Cu3InY2O6 (C2/m) was studied in PBEsol, where its energy of mixing from YCuO2 and InCuO2 in the R-3m structure equals 24.08 meV/atom.